crystal  space group  method  result
MoCrB  Pmma  DFT-r2SCAN  ρλ along the worst axis 23.8 ×10⁻¹⁶ Ω m²; spin polarization P of the electric current 6 %
V$_3$Rh$_2$  #139  DFT-r2SCAN  ρλ along the worst axis 12.8 ×10⁻¹⁶ Ω m²